{"compound": "Mn3(P2O7)2", "space_group": "P-1", "method": "r2SCAN+U", "mean Bader basin volume (Mn) [Å³]": 10.3, "mean Bader basin volume (P) [Å³]": 2.8, "mean Bader basin volume (O) [Å³]": 15.6}
{"compound": "monoclinic Rb₂TlBiBr₆", "space_group": "P2₁/c", "method": "r2SCAN+rVV10", "mean Bader basin volume (Rb) [Å³]": 29.4, "mean Bader basin volume (Tl) [Å³]": 31.7, "mean Bader basin volume (Bi) [Å³]": 21.9, "mean Bader basin volume (Br) [Å³]": 42.8}
{"compound": "AgCrSe2", "space_group": "P63/mmc", "method": "r2SCAN", "mean Bader basin volume (Ag) [Å³]": 27.4, "mean Bader basin volume (Cr) [Å³]": 10.6, "mean Bader basin volume (Se) [Å³]": 26.6}
{"compound": "monoclinic Li₂PbSiSe₃S", "space_group": "Cm", "method": "r2SCAN", "mean Bader basin volume (Li) [Å³]": 4.0, "mean Bader basin volume (Pb) [Å³]": 26.5, "mean Bader basin volume (Si) [Å³]": 7.3, "mean Bader basin volume (Se) [Å³]": 36.4, "mean Bader basin volume (S) [Å³]": 32.5}
{"compound": "monoclinic protactinium(V) bromide (PaBr₅)", "space_group": "P2₁/c", "method": "r2SCAN+rVV10", "mean Bader basin volume (Pa) [Å³]": 19.1, "mean Bader basin volume (Br) [Å³]": 38.2}
{"compound": "trigonal NaMgScF₆", "space_group": "P3̄1c", "method": "r2SCAN", "mean Bader basin volume (Na) [Å³]": 8.5, "mean Bader basin volume (Mg) [Å³]": 4.5, "mean Bader basin volume (Sc) [Å³]": 8.2, "mean Bader basin volume (F) [Å³]": 16.0}
{"compound": "orthorhombic LaMgPtZn₂", "space_group": "Imm2", "method": "r2SCAN", "mean Bader basin volume (La) [Å³]": 22.4, "mean Bader basin volume (Mg) [Å³]": 6.8, "mean Bader basin volume (Pt) [Å³]": 29.5, "mean Bader basin volume (Zn) [Å³]": 21.9}
{"compound": "monoclinic C₈H₄Cl₂N₂", "space_group": "C2/c", "method": "r2SCAN+rVV10", "mean Bader basin volume (C) [Å³]": 9.4, "mean Bader basin volume (H) [Å³]": 6.3, "mean Bader basin volume (N) [Å³]": 15.2, "mean Bader basin volume (Cl) [Å³]": 28.7}
{"compound": "tetragonal La₂Ni₃RhSn₄", "space_group": "P4̄m2", "method": "r2SCAN", "mean Bader basin volume (La) [Å³]": 22.4, "mean Bader basin volume (Ni) [Å³]": 16.9, "mean Bader basin volume (Rh) [Å³]": 21.6, "mean Bader basin volume (Sn) [Å³]": 22.5}
{"compound": "orthorhombic CaAg₂Bi₂", "space_group": "Cmcm", "method": "r2SCAN+rVV10", "mean Bader basin volume (Ca) [Å³]": 14.8, "mean Bader basin volume (Ag) [Å³]": 20.2, "mean Bader basin volume (Bi) [Å³]": 34.7}
{"compound": "monoclinic Ge₂P₂S₆", "space_group": "P2₁/c", "method": "r2SCAN", "mean Bader basin volume (Ge) [Å³]": 20.5, "mean Bader basin volume (P) [Å³]": 11.3, "mean Bader basin volume (S) [Å³]": 28.0}
{"compound": "hexagonal Mo₂Co₃Si", "space_group": "P6₃/mmc", "method": "r2SCAN", "mean Bader basin volume (Mo) [Å³]": 13.7, "mean Bader basin volume (Co) [Å³]": 11.0, "mean Bader basin volume (Si) [Å³]": 11.1}
{"compound": "Nb2MnCo9", "space_group": "P4/mmm", "method": "r2SCAN", "mean Bader basin volume (Nb) [Å³]": 12.2, "mean Bader basin volume (Mn) [Å³]": 10.6, "mean Bader basin volume (Co) [Å³]": 12.0}
{"compound": "Ca4LaS5", "space_group": "I4/mmm", "method": "r2SCAN", "mean Bader basin volume (Ca) [Å³]": 13.5, "mean Bader basin volume (La) [Å³]": 21.9, "mean Bader basin volume (S) [Å³]": 32.2}
{"compound": "monoclinic Mn₂NiPt₈", "space_group": "C2/m", "method": "r2SCAN", "mean Bader basin volume (Mn) [Å³]": 9.8, "mean Bader basin volume (Ni) [Å³]": 10.2, "mean Bader basin volume (Pt) [Å³]": 16.6}
{"compound": "triclinic C₁₂H₈Cl₃NO₂S", "space_group": "P1̄", "method": "r2SCAN+rVV10", "mean Bader basin volume (C) [Å³]": 10.4, "mean Bader basin volume (H) [Å³]": 5.8, "mean Bader basin volume (O) [Å³]": 17.0, "mean Bader basin volume (N) [Å³]": 13.6, "mean Bader basin volume (S) [Å³]": 5.6, "mean Bader basin volume (Cl) [Å³]": 30.3}
{"compound": "monoclinic Sc₂RuSi₂", "space_group": "C2/m", "method": "r2SCAN", "mean Bader basin volume (Sc) [Å³]": 11.5, "mean Bader basin volume (Ru) [Å³]": 21.9, "mean Bader basin volume (Si) [Å³]": 20.4}
{"compound": "Sr4Zr3O10", "space_group": "Pbca", "method": "r2SCAN", "mean Bader basin volume (Sr) [Å³]": 16.9, "mean Bader basin volume (Zr) [Å³]": 9.9, "mean Bader basin volume (O) [Å³]": 15.0}
{"compound": "InGeF5", "space_group": "Immm", "method": "r2SCAN", "mean Bader basin volume (In) [Å³]": 11.1, "mean Bader basin volume (Ge) [Å³]": 15.9, "mean Bader basin volume (F) [Å³]": 16.9}
{"compound": "EuGa2Al2", "space_group": "I4/mmm", "method": "r2SCAN", "mean Bader basin volume (Eu) [Å³]": 20.4, "mean Bader basin volume (Ga) [Å³]": 27.1, "mean Bader basin volume (Al) [Å³]": 12.5}
{"compound": "trigonal Hf₂Cu₄ZnAl", "space_group": "P3̄m1", "method": "r2SCAN", "mean Bader basin volume (Hf) [Å³]": 14.3, "mean Bader basin volume (Cu) [Å³]": 16.5, "mean Bader basin volume (Zn) [Å³]": 14.3, "mean Bader basin volume (Al) [Å³]": 10.1}
{"compound": "CsCdVO4", "space_group": "P21", "method": "r2SCAN", "mean Bader basin volume (Cs) [Å³]": 36.9, "mean Bader basin volume (Cd) [Å³]": 17.6, "mean Bader basin volume (V) [Å³]": 7.6, "mean Bader basin volume (O) [Å³]": 18.1}
{"compound": "tetragonal Sr₅Pd₂Ag", "space_group": "I4/mcm", "method": "r2SCAN", "mean Bader basin volume (Sr) [Å³]": 25.1, "mean Bader basin volume (Pd) [Å³]": 39.7, "mean Bader basin volume (Ag) [Å³]": 57.4}
{"compound": "triclinic SrZnFe(PO₄)₂", "space_group": "P1̄", "method": "r2SCAN+U", "mean Bader basin volume (Sr) [Å³]": 17.1, "mean Bader basin volume (Zn) [Å³]": 9.8, "mean Bader basin volume (Fe) [Å³]": 9.6, "mean Bader basin volume (P) [Å³]": 2.8, "mean Bader basin volume (O) [Å³]": 14.2}
{"compound": "tetragonal W₅NiIr₄", "space_group": "P4/mmm", "method": "r2SCAN", "mean Bader basin volume (W) [Å³]": 13.4, "mean Bader basin volume (Ni) [Å³]": 12.2, "mean Bader basin volume (Ir) [Å³]": 16.5}
{"compound": "orthorhombic BaAgP₃O₉", "space_group": "P2₁2₁2₁", "method": "r2SCAN", "mean Bader basin volume (Ag) [Å³]": 19.8, "mean Bader basin volume (Ba) [Å³]": 24.4, "mean Bader basin volume (P) [Å³]": 2.9, "mean Bader basin volume (O) [Å³]": 16.2}
{"compound": "tetragonal K₂ReCl₅F", "space_group": "I4mm", "method": "r2SCAN+rVV10", "mean Bader basin volume (K) [Å³]": 21.6, "mean Bader basin volume (Re) [Å³]": 12.8, "mean Bader basin volume (Cl) [Å³]": 29.2, "mean Bader basin volume (F) [Å³]": 18.6}
{"compound": "monoclinic C₁₀H₁₈N₈S₂", "space_group": "C2/c", "method": "r2SCAN+rVV10", "mean Bader basin volume (C) [Å³]": 8.3, "mean Bader basin volume (H) [Å³]": 6.4, "mean Bader basin volume (N) [Å³]": 13.0, "mean Bader basin volume (S) [Å³]": 26.3}
{"compound": "monoclinic Y₃Pd₄Zn₇", "space_group": "C2/m", "method": "r2SCAN", "mean Bader basin volume (Y) [Å³]": 15.6, "mean Bader basin volume (Pd) [Å³]": 22.5, "mean Bader basin volume (Zn) [Å³]": 15.8}
{"compound": "orthorhombic Ba₂GaAl₃", "space_group": "Pmm2", "method": "r2SCAN", "mean Bader basin volume (Ba) [Å³]": 30.6, "mean Bader basin volume (Ga) [Å³]": 37.5, "mean Bader basin volume (Al) [Å³]": 28.4}
{"compound": "La4Sn2Sb", "space_group": "I-42d", "method": "r2SCAN", "mean Bader basin volume (La) [Å³]": 26.3, "mean Bader basin volume (Sn) [Å³]": 43.7, "mean Bader basin volume (Sb) [Å³]": 43.2}
{"compound": "hexagonal Mg₅Zn₃", "space_group": "P6₃/mcm", "method": "r2SCAN", "mean Bader basin volume (Mg) [Å³]": 8.0, "mean Bader basin volume (Zn) [Å³]": 37.8}